First-principles data

Within LDA, Ni₄Co₂FeMn [P4/mmm, No. 123] is found to have a density of states within about 0.4 eV of the Fermi energy of 1.198 states/eV per atom, a DOS spin polarization near E_F of -15.51 % and a maximum local spin moment of 2.949 Bohr magnetons.

Bi₂LaBa₇Se₄ [P1, No. 1] (dopant pair: middle) was studied in GGA-PBEsol, where its density of states within about 0.4 eV of the Fermi energy equals 0.744 states/eV per atom and its pair interaction energy (negative = attractive) equals -0.064 eV.

Al₂Cu₄HfCa [P6̄m2, No. 187] was studied in AM05, where its density of states within about 0.4 eV of the Fermi energy equals 0.436 states/eV per atom.

Within r²SCAN+SOC, substitutional vanadium on the W site (site 3 of 4) in W₃Ta₂ [P4/mmm, No. 123] (1 of 24 replaced) is found to have a density of states within about 0.4 eV of the Fermi energy of 0.638 states/eV per atom.

Within LDA, NiPuC₂ [Amm2, No. 38] is found to have a density of states within about 0.4 eV of the Fermi energy of 1.581 states/eV per atom, a DOS spin polarization near E_F of 75.99 % and a maximum local spin moment of 4.863 Bohr magnetons.

A neutral Mo_W center (next to 4 Mo and 4 W) in MoW₂Ta [F4̄3m, No. 216] (32-atom simulation cell) was studied in r²SCAN+D3(BJ)+SOC, where its density of states within about 0.4 eV of the Fermi energy equals 0.422 states/eV per atom.

PbCoCu₂Se₄ [Fmm2, No. 42] was studied in r²SCAN, where its density of states within about 0.4 eV of the Fermi energy equals 0.404 states/eV per atom, its DOS spin polarization near E_F equals 22.46 % and its maximum local spin moment equals 2.067 Bohr magnetons.

A neutral Oᵢ center in IrTiP [Pnma, No. 62] (24-atom simulation cell) was studied in HSE, where its density of states within about 0.4 eV of the Fermi energy equals 0.193 states/eV per atom.

Within r²SCAN, orthorhombic PtSi [Pnma] is found to have a density of states within about 0.4 eV of the Fermi energy of 0.236 states/eV per atom, a modulus of rigidity (Hill average) of 75.83 GPa, a Hill-averaged Young's modulus of 200.6 GPa, a Poisson's ratio (Hill) of 0.323, a v_L (polycrystal) of 4.857 km s⁻¹ and a speed of sound (shear waves, polycrystal) of 2.484 km s⁻¹.

Within r²SCAN, O substituting for N in Ti7GaN2 [Fm-3m] (1 in 8) (remark: doubtful: the average over energy may be far from the value at the Fermi level itself, and can even change the other way) is found to have a density of states within about 0.4 eV of the Fermi energy of 0.818 states/eV per atom.

Al₅ZrSc₂ [I4/mmm, No. 139] was studied in r²SCAN+SOC, where its density of states within about 0.4 eV of the Fermi energy equals 0.477 states/eV per atom.

A Bi_Ge center (9-fold site) in Ni₆ScGe₄ [P6̄m2, No. 187] (1 of 12 replaced) was studied in GGA-PBEsol (remark: doubtful: the average over energy may be far from the value at the Fermi level itself, and can even change the other way), where its density of states within about 0.4 eV of the Fermi energy equals 0.530 states/eV per atom.

Within r²SCAN+rVV10, a neutral V_Mn center (next to 4 Fe and 4 Mn) in CoFe₄Mn₃ [C2/m, No. 12] (32-atom simulation cell) (remark: doubtful: the cell may not be fully relaxed) is found to have a density of states within about 0.4 eV of the Fermi energy of 0.789 states/eV per atom, a DOS spin polarization near E_F of -47.82 %, a total spin magnetic moment of the cell of 88.72 Bohr magnetons and a maximum local spin moment of 3.656 Bohr magnetons.

A Pd_Au center (site 3 of 3) in Ga₃CuAu₄La₂ [P4̄m2, No. 115] (Pd doping level: 25%) was studied in GGA-PBEsol, where its density of states within about 0.4 eV of the Fermi energy equals 0.579 states/eV per atom.

A neutral In_Zr center in InZr₄Ge [P4/mcc, No. 124] (24-atom simulation cell) was studied in r²SCAN, where its density of states within about 0.4 eV of the Fermi energy equals 0.736 states/eV per atom.

An Y_Pd center in Cu3Au-type Cu₃Pd (1 of 8 replaced) was studied in r²SCAN+SOC, where its density of states within about 0.4 eV of the Fermi energy equals 0.339 states/eV per atom.

A neutral Ag_Au center (next to 4 Ag and 8 Au) in AgAu₄ [I4/mmm, No. 139] (25-atom simulation cell) was studied in r²SCAN, where its density of states within about 0.4 eV of the Fermi energy equals 0.247 states/eV per atom.

Within BEEF-vdW, CuNiPd₆ [C2/m, No. 12] is found to have a density of states within about 0.4 eV of the Fermi energy of 1.400 states/eV per atom, a DOS spin polarization near E_F of -31.70 % and a maximum local spin moment of 0.911 Bohr magnetons.

Within r²SCAN, Pd₁₄NbSc [P4/mmm, No. 123] is found to have a density of states within about 0.4 eV of the Fermi energy of 0.912 states/eV per atom.

Within HSE, Sn₄AgAuNiCo [Cm, No. 8] is found to have a density of states within about 0.4 eV of the Fermi energy of 0.385 states/eV per atom and an energy relative to the composition-weighted average of Ni₂AuAgSn₄ and Co₂AuAgSn₄ in their C2/m forms of 1.039 meV/atom.

Ag₃Y₃Cd₅Mg [Imm2, No. 44] was studied in r²SCAN, where its density of states within about 0.4 eV of the Fermi energy equals 0.405 states/eV per atom, its modulus of rigidity (Hill average) equals 24.62 GPa, its Hill-averaged Young's modulus equals 66.03 GPa, its energy relative to the composition-weighted average of Mg₂YAg and Cd₂YAg in their F4̄3m forms equals 5.908 meV/atom, its Poisson's ratio (Hill) equals 0.341 and its v_L (polycrystal) equals 3.683 km s⁻¹.

A Se_S center (next to 1 Mo and 2 Re) in ReMo₂NbS₈ [Pmm2, No. 25] (1 of 16 replaced) was studied in GFN1-xTB (tight binding) (remark: doubtful: it relaxed to a cell whose proportions differ from the given one's by over 8%), where its density of states within about 0.4 eV of the Fermi energy equals 0.493 states/eV per atom.

Within BEEF-vdW, Ru₂La₅ [P1̄, No. 2] is found to have a density of states within about 0.4 eV of the Fermi energy of 1.035 states/eV per atom.

Within r²SCAN, Au substituting for Ti in Ti6Ir7Al16 [Fm-3m] (1 in 6) is found to have a density of states within about 0.4 eV of the Fermi energy of 0.513 states/eV per atom.

C substituting for Ge (site 2 of 6) in Sn3Ge6Si [Cm] (1 in 18) was studied in GGA-PBEsol, where its density of states within about 0.4 eV of the Fermi energy equals 0.097 states/eV per atom.

W₂Hf₂C₃Si [P6₃/mmc, No. 194] was studied in GGA-PBEsol, where its density of states within about 0.4 eV of the Fermi energy equals 0.351 states/eV per atom.

Within GGA-PBEsol, a neutral Pt vacancy (next to 4 Al, 4 Mn and 4 Ti) in Ti2MnPt2PdAl2 [P-4m2] (32-atom cell) is found to have a density of states within about 0.4 eV of the Fermi energy of 0.576 states/eV per atom.

Within BEEF-vdW, Ag₃O [P3̄1m, No. 162] is found to have a density of states within about 0.4 eV of the Fermi energy of 0.232 states/eV per atom.

Within r²SCAN+SOC, Al₂AuPt [P2₁/c, No. 14] is found to have a density of states within about 0.4 eV of the Fermi energy of 0.212 states/eV per atom.

Within HSE, a Si_C center (site 4 of 4) in Mo₂Ti₅C₇ [R3̄m, No. 166] (Si doping level: 14.3%) is found to have a density of states within about 0.4 eV of the Fermi energy of 0.310 states/eV per atom.

A neutral V_La center in Zn₅Co₂La [Immm, No. 71] (32-atom simulation cell) was studied in r²SCAN+rVV10, where its density of states within about 0.4 eV of the Fermi energy equals 0.639 states/eV per atom.

HfNbCrN3 [C2/m] was studied in r²SCAN (remark: not the ground state), where its density of states within about 0.4 eV of the Fermi energy equals 0.374 states/eV per atom, its DOS spin polarization near E_F equals 18.97 % and its maximum local spin moment equals 2.829 Bohr magnetons.